Relaxed structures from a DFT study of interstitial Au in Al7BN8 (Cm)

They can include metastable forms and reference structures, such as a clean host or a free molecule. Learned potentials proposed many of the starting structures, and made any amorphous part.

A periodic cell (Al42AuB6N48, charge -3), relaxed in r2SCAN with forces of up to 0.20 eV/Å left:
97
Lattice="9.7657 0 0.0055 4.8829 -9.1373 0.0027 -0.0177 0 -10.5579" pbc="T T T"
Al 9.884 -9.129 -10.536
Al 9.73 -6.079 -10.529
Al 4.864 -3.031 -10.547
N 8.055 -2.968 -10.488
Al 9.897 -3.043 -10.518
Al 4.868 -6.078 -10.396
N 7.834 -6.075 -10.391
N 12.79 -6.098 -10.449
Al 7.324 -4.46 -9.664
Al 2.5 -1.522 -9.673
Al 7.344 -7.68 -9.634
N 5.464 -7.646 -9.604
N 10.35 -7.596 -9.614
Al 12.221 -7.601 -9.584
Al 2.462 -4.59 -9.589
N 10.367 -4.584 -9.603
N 5.429 -4.514 -9.568
N 5.494 -1.528 -9.625
Al 7.379 -1.507 -9.65
N 10.401 -1.494 -9.625
Al 9.821 -1.554 -7.854
N 3.035 -1.447 -7.862
N 7.911 -7.787 -7.833
Al 9.825 -7.654 -7.836
Al 4.948 -7.631 -7.825
N 12.803 -7.507 -7.753
N 3.03 -4.711 -7.756
Al 4.937 -4.57 -7.806
Al 9.816 -4.548 -7.836
N 7.902 -4.413 -7.826
N 7.913 -1.623 -7.83
Al 4.949 -1.518 -7.849
Al 7.405 -6.092 -7.054
B 2.468 -0.071 -7.064
N 5.564 -6.102 -6.99
N 10.603 -6.104 -7.035
B 12.249 -6.107 -6.983
N 5.683 -3.041 -7.015
B 7.353 -3.041 -7.028
N 10.417 -3.047 -6.955
N 0.803 -0.03 -7.032
N 5.538 -0.018 -6.964
Al 2.493 -3.048 -6.948
Al 7.379 -0.04 -6.927
N 7.838 -3.046 -5.573
N 2.971 -0.1 -5.621
N 12.84 -6.114 -5.407
Al 4.954 -6.109 -5.252
N 8.074 -6.13 -5.337
Al 9.966 -6.118 -5.279
Al 9.718 -3.09 -5.187
N 3.192 -3.046 -5.244
Al 5.068 -3.05 -5.232
Al 0.15 -0.063 -5.249
N 8.059 -0.082 -5.219
Al 4.864 -0.018 -5.202
Al 7.424 -7.748 -4.562
Al 12.378 -7.675 -4.371
N 5.532 -7.634 -4.359
N 10.544 -7.636 -4.44
Al 2.58 -4.565 -4.379
Al 7.451 -4.564 -4.437
N 10.517 -4.602 -4.427
N 5.553 -4.614 -4.306
N 10.416 -1.574 -4.322
Al 2.548 -1.536 -4.314
N 5.544 -1.524 -4.329
Al 7.447 -1.622 -4.234
N 8.411 -8.696 -3.201
N 8.367 -3.645 -3.145
Al 10.033 -7.731 -2.674
Al 9.921 -4.5 -2.664
Al 9.754 -1.618 -2.557
Al 4.905 -1.45 -2.58
N 12.838 -7.689 -2.512
Al 4.99 -7.616 -2.536
N 3.029 -4.5 -2.515
Al 4.932 -4.502 -2.518
N 3.016 -1.901 -2.46
Au 7.811 -6.713 -2.39
N 7.905 -1.255 -2.389
Al 2.524 -0.24 -1.788
N 10.678 -9.132 -1.666
N 10.409 -6.088 -1.72
Al 12.283 -6.099 -1.671
Al 7.354 -3.205 -1.656
B 2.468 -3.122 -1.716
N 10.652 -3.081 -1.674
N 5.498 -2.955 -1.707
N 0.692 -0.033 -1.726
B 7.38 -0.026 -1.671
N 5.424 -6.024 -1.558
B 6.942 -5.401 -1.189
N 12.789 -9.091 -0.053
N 3.002 -3.09 -0.064
Al 0.023 -0.005 -0.002
N 3.139 -0.016 -0.035

A periodic cell (Al105AuB15N120, charge -3), relaxed in r2SCAN with forces of up to 0.10 eV/Å left:
241
Lattice="9.7746 -9.1373 5.2844 -9.7746 -9.1373 -5.2844 4.8652 -9.1373 -10.5552" pbc="T T T"
N -1.861 -19.714 -13.159
N -1.861 -16.865 -13.16
Al -4.831 -16.742 -13.154
Al 0.033 -22.835 -13.079
Al 0.058 -19.779 -13.137
Al 0.057 -16.767 -13.143
Al 0.059 -13.698 -13.137
B -2.439 -18.319 -12.37
N 0.802 -21.304 -12.267
N 0.641 -18.273 -12.265
N -4.229 -15.232 -12.281
Al -2.38 -15.23 -12.315
N 0.845 -15.234 -12.33
N -1.933 -18.33 -10.936
N -1.949 -12.183 -10.876
N 2.972 -21.317 -10.651
N 3.067 -15.231 -10.716
N -1.704 -15.249 -10.601
Al 0.19 -15.238 -10.569
N 3.106 -24.372 -10.541
Al 0.116 -21.314 -10.518
Al -0.052 -18.257 -10.517
N 3.161 -18.3 -10.545
Al -4.863 -15.229 -10.546
Al -0.066 -12.231 -10.499
N 3.146 -12.166 -10.543
Al -2.362 -16.856 -9.844
N 5.472 -25.909 -9.656
N 5.478 -22.828 -9.653
N 0.764 -16.764 -9.735
Al 2.595 -16.771 -9.688
N -4.255 -16.745 -9.653
Al -2.337 -13.686 -9.722
N 0.752 -13.724 -9.718
Al 2.579 -13.694 -9.677
N 5.489 -10.628 -9.651
Al 2.48 -22.878 -9.643
N 0.608 -19.778 -9.634
Al 2.481 -19.759 -9.634
N 5.505 -19.832 -9.646
N 5.476 -16.749 -9.619
N -4.241 -13.741 -9.602
N 5.473 -13.714 -9.62
N 0.582 -10.708 -9.617
Al 2.454 -10.714 -9.626
N -1.375 -17.861 -8.511
N -1.414 -12.805 -8.404
Al 0.25 -16.894 -7.978
Al 0.167 -13.616 -7.959
Al 4.947 -22.863 -7.869
N 7.918 -22.738 -7.865
N 7.918 -19.899 -7.852
Al 0.004 -19.779 -7.87
Al 4.964 -19.795 -7.867
Al 4.948 -10.677 -7.875
Al -4.8 -10.625 -7.861
N 3.032 -22.981 -7.803
Al 9.831 -19.823 -7.848
N 3.064 -19.685 -7.799
N 3.046 -16.872 -7.8
Al 4.952 -16.772 -7.836
Al 9.816 -16.762 -7.812
N 7.906 -16.642 -7.761
N 7.896 -13.832 -7.755
Al 4.956 -13.694 -7.836
Al -4.865 -13.625 -7.827
N 3.059 -13.592 -7.801
N -6.745 -10.766 -7.821
N 3.054 -10.789 -7.801
Al -0.066 -10.746 -7.844
N 3.027 -7.495 -7.801
N -1.932 -10.38 -7.697
Au -1.992 -15.9 -7.62
N 5.677 -9.144 -7.063
N 0.657 -21.317 -7.006
Al 2.498 -21.324 -6.988
N 5.68 -21.332 -7.046
B 7.336 -21.311 -7.04
N 10.41 -21.328 -6.973
N 0.921 -18.329 -6.979
B 2.487 -18.322 -6.965
N 5.545 -18.288 -6.987
N 10.573 -18.292 -6.985
N 0.62 -15.229 -7.033
Al 2.483 -15.223 -6.991
N 5.703 -15.235 -7.003
B 7.328 -15.233 -6.966
N 10.409 -15.233 -6.977
B -7.332 -12.181 -7.025
N 0.915 -12.17 -6.976
B 2.471 -12.156 -6.973
N 5.545 -12.174 -6.986
Al 7.383 -12.165 -6.96
N -4.291 -12.109 -6.985
N 0.638 -9.181 -7.006
Al 2.475 -9.159 -6.99
N -4.105 -9.086 -7.006
B -2.435 -9.129 -7.007
Al 7.385 -18.307 -6.95
N -4.419 -15.149 -6.855
Al -2.434 -12.368 -6.926
B -2.863 -14.547 -6.471
N 3.024 -18.288 -5.381
N 12.731 -18.291 -5.373
N 7.857 -15.24 -5.382
N -6.818 -12.185 -5.418
N 3.032 -12.173 -5.373
N -1.902 -9.094 -5.353
N 3.004 -6.093 -5.394
N 3.152 -21.329 -5.264
Al 5.044 -21.334 -5.257
Al 0.136 -18.278 -5.267
Al 4.92 -18.3 -5.257
Al -0.047 -15.216 -5.276
N 3.136 -15.23 -5.265
Al 9.754 -15.242 -5.257
Al -4.918 -12.159 -5.277
Al 0.149 -12.169 -5.252
Al 4.923 -12.167 -5.256
N -6.644 -9.134 -5.285
Al -4.762 -9.126 -5.262
Al -0.007 -9.143 -5.283
N 3.145 -9.141 -5.27
Al 5.021 -9.147 -5.28
Al 0.128 -6.101 -5.258
N 8.003 -18.325 -5.218
Al 9.873 -18.308 -5.224
Al 5.014 -15.233 -5.25
N 8.017 -12.164 -5.229
N -1.7 -12.114 -5.207
N -1.748 -6.096 -5.244
N -1.929 -15.212 -5.042
N 0.616 -19.83 -4.365
Al 2.506 -19.839 -4.37
N 0.614 -16.729 -4.374
Al 2.495 -16.724 -4.383
Al 12.248 -16.729 -4.36
N 0.634 -13.727 -4.365
Al 2.503 -13.733 -4.379
Al -2.453 -13.587 -4.358
N -4.269 -10.668 -4.358
Al -2.384 -10.651 -4.368
Al -7.279 -10.632 -4.41
Al 2.516 -10.623 -4.363
Al 2.515 -7.652 -4.368
Al -7.285 -7.641 -4.411
N -4.271 -7.582 -4.362
N 0.635 -7.642 -4.364
N 0.62 -4.55 -4.371
Al 2.495 -4.537 -4.378
Al 7.432 -19.884 -4.264
N 5.525 -19.799 -4.348
Al -2.427 -16.824 -4.314
N 5.499 -16.779 -4.35
Al 7.384 -16.812 -4.341
N 10.371 -16.742 -4.349
N 5.507 -13.687 -4.349
Al 7.389 -13.673 -4.345
N 10.374 -13.739 -4.348
N -4.356 -13.637 -4.291
N 5.545 -10.662 -4.348
N 0.647 -10.622 -4.346
Al 7.454 -10.606 -4.316
Al -2.39 -7.577 -4.349
Al 0.059 -16.767 -2.596
Al 9.833 -16.792 -2.565
Al 4.941 -16.727 -2.576
Al 0.05 -13.678 -2.602
Al 4.946 -13.728 -2.576
Al 9.842 -13.707 -2.564
Al 0.074 -10.663 -2.585
Al 4.98 -10.661 -2.579
Al 0.1 -7.602 -2.585
Al 5.003 -7.604 -2.552
Al 0.096 -4.585 -2.587
N -1.861 -16.92 -2.483
N 7.928 -16.837 -2.514
N 3.022 -16.614 -2.539
N 3.032 -13.836 -2.535
N 7.928 -13.66 -2.505
N -1.868 -13.527 -2.482
N -1.84 -10.768 -2.51
N 3.064 -10.537 -2.522
N 3.064 -7.751 -2.524
N -1.817 -7.488 -2.519
N -1.821 -4.698 -2.52
N 3 -4.407 -2.536
N 7.888 -11.051 -2.439
N 0.8 -15.224 -1.758
Al 7.429 -9.36 -1.759
N 0.653 -18.272 -1.724
Al 2.497 -18.269 -1.724
Al 7.379 -15.253 -1.685
Al -2.388 -15.219 -1.724
B 2.445 -15.225 -1.745
N 5.535 -15.228 -1.708
N 10.603 -15.245 -1.727
B 12.227 -15.242 -1.713
B 7.349 -12.276 -1.722
B -2.42 -12.183 -1.705
N 0.665 -12.179 -1.723
Al 2.507 -12.183 -1.72
N 5.681 -12.222 -1.726
Al -2.386 -9.132 -1.698
N 0.846 -9.136 -1.741
B 2.476 -9.126 -1.731
N 5.587 -9.148 -1.713
B -2.384 -6.096 -1.736
N 0.71 -6.093 -1.732
Al 2.562 -6.085 -1.688
Al -2.39 -3.055 -1.698
N 0.816 -3.04 -1.746
N 2.974 -15.228 -0.157
N 7.87 -12.226 -0.072
N 2.994 -9.133 -0.131
Al 0.115 -15.23 0
Al 4.879 -15.23 0.004
Al 0.001 -12.184 -0.005
N 3.14 -12.187 0.005
Al 5.019 -12.197 0.024
Al 9.766 -12.192 -0.004
Al 0.155 -9.154 0.011
N 8.024 -9.15 -0.001
Al 4.895 -9.139 -0.001
Al 0.074 -6.093 -0.01
Al 0.142 -3.035 0.012
N 3.027 -6.095 0.104
Al 4.874 -6.074 0.172
Al 7.386 -13.753 0.936
Al 2.495 -13.682 0.88
N 5.505 -13.738 0.924
Al 2.515 -10.691 0.889
Al 7.392 -10.653 0.915
N 5.51 -10.643 0.919
N 5.461 -7.654 0.962
Al 2.481 -7.613 0.955
Al 2.479 -4.573 0.954
Al 9.844 -10.651 2.696
N 7.928 -10.544 2.761
B 7.344 -9.142 3.588
Al 9.762 -9.141 5.278

A periodic cell (Al42AuB6N48, charge -2, atomic moments summing to 0.5 μB), relaxed in r2SCAN with forces of up to 0.13 eV/Å left:
97
Lattice="9.7657 0 0.0055 4.8829 -9.1373 0.0027 -0.0177 0 -10.5579" pbc="T T T"
N 8.054 -9.117 -10.512
Al 9.914 -9.118 -10.523
Al 5.026 -6.138 -10.523
Al 9.75 -6.112 -10.49
N 12.933 -6.147 -10.502
Al 4.935 -3.058 -10.526
Al 9.971 -3.06 -10.548
Al 9.735 -0.011 -10.475
Al 7.403 -4.751 -9.81
Al 7.411 -1.378 -9.804
N 10.504 -4.591 -9.701
N 10.508 -1.533 -9.701
N 5.549 -7.637 -9.603
Al 7.45 -7.594 -9.559
N 10.43 -7.615 -9.601
Al 2.575 -4.621 -9.642
N 5.522 -4.576 -9.613
Al 2.576 -1.504 -9.646
N 5.526 -1.54 -9.61
Al 12.337 -7.679 -9.539
N 8.362 -0.432 -8.482
N 8.335 -5.657 -8.446
Au 7.864 -3.074 -8.123
Al 9.896 -4.695 -7.951
Al 9.893 -1.422 -7.955
Al 4.886 -7.692 -7.855
Al 9.785 -7.566 -7.85
N 3.05 -4.638 -7.776
Al 4.956 -4.604 -7.806
N 3.044 -1.483 -7.777
Al 4.951 -1.503 -7.805
N 7.913 -8.015 -7.697
N 12.786 -7.264 -7.669
N 10.437 -9.111 -6.985
Al 12.279 -8.993 -7.022
Al 7.395 -6.344 -7.038
N 5.57 -6.128 -6.987
N 10.643 -6.077 -6.952
B 12.24 -6.041 -6.951
Al 2.457 -3.061 -6.952
N 10.35 -3.057 -7.003
B 2.474 -0.091 -6.967
N 0.878 -0.037 -6.958
N 5.482 -3.051 -6.795
B 6.956 -2.756 -6.4
N 12.899 -9.121 -5.267
Al 4.883 -6.106 -5.269
N 7.998 -6.11 -5.294
Al 9.879 -6.088 -5.257
N 12.764 -6.045 -5.33
Al 9.716 -3.054 -5.259
N 2.997 -0.065 -5.34
Al 0.122 -0.019 -5.256
Al 4.882 -0.008 -5.27
N 3.012 -3.058 -5.179
Al 4.843 -3.06 -5.089
N 7.785 -3.065 -5.138
N 5.506 -7.61 -4.358
Al 7.381 -7.63 -4.391
N 10.38 -7.634 -4.36
Al 12.261 -7.614 -4.388
Al 7.331 -4.67 -4.319
Al 2.445 -4.559 -4.301
N 5.457 -4.619 -4.305
N 10.337 -4.555 -4.33
Al 2.448 -1.555 -4.304
N 10.343 -1.556 -4.328
N 5.452 -1.494 -4.302
Al 7.334 -1.437 -4.33
N 12.801 -7.72 -2.58
Al 4.948 -7.646 -2.581
Al 9.833 -7.608 -2.582
N 7.921 -7.533 -2.583
N 7.919 -4.733 -2.534
Al 4.944 -4.589 -2.53
Al 9.832 -4.607 -2.548
N 3.037 -4.456 -2.476
N 3.034 -1.664 -2.478
Al 4.941 -1.527 -2.53
Al 9.832 -1.507 -2.546
N 7.917 -1.385 -2.539
B 12.243 -9.099 -1.777
B 7.361 -6.16 -1.776
N 5.546 -9.136 -1.686
Al 7.385 -9.13 -1.662
N 10.573 -9.129 -1.747
N 5.694 -6.122 -1.745
N 10.433 -6.117 -1.692
Al 12.271 -6.13 -1.657
B 2.487 -3.061 -1.701
N 5.568 -3.057 -1.703
Al 7.406 -3.057 -1.746
N 10.61 -3.058 -1.749
N 12.748 -9.077 -0.343
N 7.877 -6.187 -0.341
N 3.07 -3.063 -0.122
N 8.087 -3.062 -0.022

A periodic cell (Al42AuB6N48, charge -4, atomic moments summing to 0.4 μB), relaxed in r2SCAN with forces of up to 0.17 eV/Å left:
97
Lattice="9.7657 0 0.0055 4.8829 -9.1373 0.0027 -0.0177 0 -10.5579" pbc="T T T"
Al 9.881 -9.125 -10.528
Al 9.713 -6.08 -10.49
Al 4.856 -3.025 -10.549
N 8.049 -2.958 -10.501
Al 9.894 -3.049 -10.511
Al 4.865 -6.079 -10.39
N 7.806 -6.071 -10.386
N 12.789 -6.098 -10.438
Al 7.315 -4.44 -9.659
Al 2.492 -1.528 -9.667
N 5.458 -7.653 -9.617
Al 7.335 -7.697 -9.633
N 10.355 -7.602 -9.611
Al 12.223 -7.599 -9.564
Al 2.464 -4.591 -9.568
N 10.372 -4.579 -9.6
N 5.423 -4.507 -9.582
N 5.486 -1.526 -9.623
Al 7.371 -1.501 -9.647
N 10.392 -1.497 -9.623
N 3.018 -1.494 -7.86
N 7.835 -7.923 -7.836
Al 4.992 -7.641 -7.82
Al 9.75 -7.54 -7.838
N 3.079 -4.718 -7.751
Al 9.745 -4.662 -7.839
Al 4.981 -4.563 -7.802
N 7.827 -4.287 -7.828
N 7.896 -1.578 -7.831
Al 9.8 -1.589 -7.847
Al 4.927 -1.484 -7.843
N 12.851 -7.502 -7.749
Al 7.511 -6.091 -7.143
B 2.445 -0.104 -7.077
N 10.398 -9.1 -6.979
N 5.626 -6.103 -7
N 10.737 -6.106 -6.985
B 12.304 -6.106 -6.963
Al 2.478 -3.088 -6.953
N 10.395 -3.104 -6.972
N 5.659 -3.002 -7.006
B 7.328 -3.002 -7.037
N 0.779 -0.07 -7.022
Al 12.246 -9.135 -6.932
N 7.833 -3.019 -5.568
N 2.964 -0.122 -5.619
N 8.102 -6.129 -5.357
N 12.899 -6.112 -5.378
Al 5.004 -6.109 -5.262
Al 9.998 -6.12 -5.283
Al 0.142 -0.07 -5.25
N 3.183 -3.056 -5.241
Al 9.721 -3.1 -5.202
Al 5.059 -3.042 -5.233
N 8.051 -0.066 -5.22
Al 4.865 -0.004 -5.216
Al 7.439 -7.749 -4.583
Al 7.465 -4.558 -4.457
Al 12.392 -7.662 -4.363
N 5.55 -7.643 -4.359
N 10.556 -7.634 -4.423
Al 2.593 -4.574 -4.37
N 10.529 -4.605 -4.412
N 5.568 -4.604 -4.306
N 10.408 -1.583 -4.325
Al 2.54 -1.545 -4.323
N 5.536 -1.513 -4.333
Al 7.438 -1.602 -4.25
N 8.418 -8.694 -3.203
N 8.372 -3.66 -3.14
Al 10.032 -7.726 -2.665
Al 9.923 -4.508 -2.656
Al 9.746 -1.633 -2.563
Al 4.896 -1.439 -2.586
N 12.843 -7.684 -2.504
Al 4.994 -7.618 -2.537
N 3.033 -4.501 -2.506
Al 4.939 -4.502 -2.517
N 3.01 -1.901 -2.466
Au 7.805 -6.712 -2.399
N 7.899 -1.254 -2.4
Al 2.521 -0.238 -1.796
N 10.676 -9.132 -1.663
N 10.402 -6.089 -1.7
Al 12.278 -6.098 -1.655
Al 7.348 -3.209 -1.664
B 2.467 -3.123 -1.711
N 10.65 -3.083 -1.669
N 5.493 -2.946 -1.712
N 0.687 -0.042 -1.731
B 7.377 -0.027 -1.668
N 5.417 -6.026 -1.557
B 6.931 -5.408 -1.19
N 12.784 -9.09 -0.058
N 2.997 -3.092 -0.067
Al 0.016 -0.011 -0.003
N 3.135 -0.026 -0.045

A periodic cell (Al105AuB15N120, charge +3), relaxed in r2SCAN with forces of up to 0.13 eV/Å left:
241
Lattice="9.7746 -9.1373 5.2844 -9.7746 -9.1373 -5.2844 4.8652 -9.1373 -10.5552" pbc="T T T"
Al -0.115 -16.841 -13.209
Al -4.846 -16.741 -13.155
Al 0.055 -22.851 -13.135
Al 0.069 -19.778 -13.142
N -1.854 -19.664 -13.078
N -1.981 -16.933 -13.109
N 0.11 -15.222 -12.356
N 0.804 -21.309 -12.302
B -2.499 -18.27 -12.308
N 0.673 -18.225 -12.299
N -4.254 -15.228 -12.304
Al -2.415 -15.226 -12.289
Au 2.005 -15.181 -11.717
N 2.949 -21.308 -10.696
N -1.937 -18.257 -10.681
N -1.941 -12.199 -10.68
N 3.097 -24.365 -10.554
Al 4.845 -21.323 -10.563
Al -0.037 -18.262 -10.58
Al -4.891 -15.229 -10.593
Al -0.042 -12.192 -10.578
Al 0.107 -21.311 -10.544
N 3.123 -18.234 -10.533
N -1.964 -15.227 -10.492
N 3.12 -12.217 -10.527
Al -0.161 -15.227 -10.404
Al 4.977 -15.228 -10.376
N 3.185 -15.221 -10.053
N 5.442 -25.909 -9.655
Al 2.468 -22.873 -9.665
N 5.438 -22.822 -9.656
Al 2.473 -19.763 -9.657
N 0.594 -19.747 -9.658
N 0.592 -10.708 -9.658
Al 2.47 -10.688 -9.653
N 5.477 -19.843 -9.624
Al -2.498 -16.755 -9.622
N 0.58 -16.752 -9.639
N 5.551 -16.777 -9.607
N -4.371 -13.716 -9.635
Al -2.502 -13.701 -9.62
N 0.577 -13.7 -9.634
N 5.552 -13.678 -9.607
N 5.479 -10.612 -9.622
Al 2.48 -16.85 -9.475
Al 2.478 -13.599 -9.464
Al 4.927 -22.853 -7.871
Al 9.649 -22.744 -7.926
Al 0.051 -19.798 -7.877
Al 4.927 -19.786 -7.85
Al 9.839 -19.811 -7.858
Al 9.829 -16.742 -7.851
Al -4.899 -13.703 -7.861
Al -4.814 -10.665 -7.862
Al 0.048 -10.66 -7.877
N 3.013 -22.967 -7.824
N 7.786 -22.655 -7.828
N 7.916 -19.927 -7.796
N 3.016 -19.663 -7.81
Al 4.966 -16.779 -7.825
Al 0.033 -16.742 -7.828
N -1.884 -16.624 -7.804
N 7.92 -16.632 -7.788
N -1.886 -13.835 -7.803
N 7.92 -13.824 -7.791
Al 0.029 -13.715 -7.825
Al 4.967 -13.677 -7.823
N -6.739 -10.769 -7.779
N 3.018 -10.793 -7.81
Al 4.928 -10.669 -7.848
N -1.871 -10.544 -7.813
N 3.014 -7.491 -7.826
N 3.037 -16.924 -7.694
N 3.038 -13.529 -7.688
N 10.444 -21.364 -7.014
N 0.644 -21.311 -7.027
Al 2.481 -21.313 -7.01
N 5.658 -21.312 -7.014
B 7.27 -21.322 -7.027
N 0.798 -18.273 -7.015
B 2.446 -18.28 -6.956
N 5.536 -18.291 -6.976
Al 7.375 -18.284 -6.976
N 10.578 -18.283 -7.016
N -4.123 -15.229 -7.03
B -2.461 -15.228 -7.002
N 0.642 -15.229 -6.994
N 5.691 -15.228 -7.013
B 7.332 -15.228 -6.988
N 10.41 -15.228 -7.001
N -4.267 -12.199 -7.012
Al -2.419 -12.182 -6.988
N 0.797 -12.184 -7.014
B 2.448 -12.178 -6.953
N 5.538 -12.164 -6.977
Al 7.378 -12.172 -6.976
N -4.071 -9.135 -7.025
B -2.441 -9.141 -7.032
N 0.645 -9.147 -7.031
Al 2.482 -9.144 -7.01
N 5.664 -9.142 -7.014
Al 2.489 -15.228 -6.945
B -7.326 -11.986 -6.908
N 2.988 -6.096 -5.472
N 2.961 -18.285 -5.371
N 12.724 -18.284 -5.411
N -1.937 -15.229 -5.417
N 7.848 -15.228 -5.408
N 2.962 -12.172 -5.37
N -6.776 -12.134 -5.408
N -1.897 -9.147 -5.432
N 3.117 -21.294 -5.281
Al 4.981 -21.296 -5.267
Al 0.109 -18.271 -5.258
Al 4.864 -18.276 -5.265
N 8.008 -18.284 -5.254
Al 9.879 -18.282 -5.259
Al 14.62 -18.269 -5.278
Al -0.027 -15.229 -5.273
Al 9.748 -15.227 -5.287
Al -4.88 -12.162 -5.282
N -1.773 -12.184 -5.266
Al 0.107 -12.186 -5.259
Al 4.866 -12.181 -5.265
N 8.011 -12.174 -5.254
Al 0 -9.157 -5.323
N 3.122 -9.167 -5.284
Al 4.986 -9.162 -5.268
N -6.637 -9.12 -5.262
Al -4.761 -9.134 -5.276
Al 0.154 -6.094 -5.316
N 3.123 -15.228 -5.233
Al 4.999 -15.228 -5.247
Al -2.379 -7.596 -4.471
Al 2.561 -7.639 -4.457
Al 2.558 -4.555 -4.465
N 0.597 -19.826 -4.354
Al 2.479 -19.83 -4.357
N 5.479 -19.772 -4.351
Al 7.36 -19.769 -4.372
Al -2.413 -16.785 -4.376
N 5.486 -16.777 -4.358
Al 7.365 -16.787 -4.379
N 0.594 -16.726 -4.361
Al 2.479 -16.717 -4.356
N 10.364 -16.731 -4.377
Al 12.241 -16.719 -4.38
N -4.306 -13.678 -4.372
Al -2.414 -13.672 -4.376
N 0.594 -13.731 -4.362
Al 2.478 -13.739 -4.356
N 5.487 -13.679 -4.358
Al 7.366 -13.669 -4.379
N 10.365 -13.725 -4.376
N -4.266 -10.669 -4.366
Al -2.389 -10.687 -4.382
N 5.486 -10.685 -4.352
Al 7.364 -10.688 -4.372
N 0.597 -10.632 -4.357
Al 2.481 -10.629 -4.358
Al -7.337 -7.643 -4.403
N -4.249 -7.589 -4.354
N 0.681 -7.649 -4.447
N 5.409 -7.604 -4.352
N 0.669 -4.537 -4.44
Al -7.278 -10.593 -4.35
Al 0.433 -7.804 -2.662
N -1.537 -7.504 -2.696
N -1.545 -4.703 -2.683
Al 9.83 -16.769 -2.604
Al 0.055 -16.749 -2.586
Al 4.954 -16.734 -2.582
Al 0.055 -13.707 -2.586
Al 4.954 -13.723 -2.583
Al 9.831 -13.688 -2.603
Al 0.055 -10.73 -2.588
Al 4.962 -10.656 -2.58
N 2.935 -7.717 -2.559
Al 4.893 -7.626 -2.575
N 2.912 -4.511 -2.573
Al 0.492 -4.4 -2.643
N -1.863 -16.883 -2.533
N 7.914 -16.886 -2.536
N 3.036 -16.614 -2.518
N 3.036 -13.841 -2.518
N -1.863 -13.574 -2.534
N 7.914 -13.572 -2.536
N -1.844 -10.764 -2.535
N 7.907 -10.779 -2.529
N 3.041 -10.551 -2.502
B -1.051 -6.106 -2.317
N 10.584 -15.229 -1.778
B 12.219 -15.231 -1.774
N 0.412 -6.102 -1.755
N 0.656 -18.246 -1.716
Al 2.495 -18.238 -1.698
Al -2.397 -15.227 -1.72
N 0.816 -15.228 -1.744
B 2.448 -15.226 -1.735
N 5.543 -15.228 -1.704
Al 7.384 -15.229 -1.745
B -2.445 -12.19 -1.719
N 0.656 -12.21 -1.717
Al 2.496 -12.212 -1.701
N 5.706 -12.186 -1.741
B 7.333 -12.181 -1.749
N 0.867 -9.258 -1.682
Al -2.343 -9.137 -1.713
N 5.516 -9.127 -1.724
Al 7.362 -9.141 -1.703
Al 2.513 -6.114 -1.714
Al -2.347 -3.036 -1.706
N 0.864 -2.919 -1.673
B 2.462 -9.299 -1.65
N 2.974 -15.227 -0.108
N 7.877 -12.176 -0.143
N 3 -9.179 -0.124
Al 0.098 -15.228 0.002
Al 4.873 -15.228 0.007
N 8.048 -15.231 -0.018
N 3.137 -12.197 0.021
Al 5.013 -12.184 0.008
Al 9.771 -12.164 -0.034
Al 4.894 -9.157 0.002
N 8.004 -9.137 0.021
N 3.083 -6.093 0.009
Al 4.996 -6.092 0.017
Al 0.138 -9.159 0.055
Al 0.133 -3.021 0.063
Al 7.393 -13.73 0.813
Al 2.434 -13.672 0.879
N 5.524 -13.729 0.932
Al 2.496 -10.72 0.928
N 5.508 -10.65 0.92
Al 7.384 -10.633 0.903
Al 2.547 -7.62 0.931
N 5.471 -7.641 0.913
Al 2.547 -4.563 0.928
Al 9.827 -10.59 2.697
N 7.93 -10.556 2.75
B 7.328 -9.125 3.567
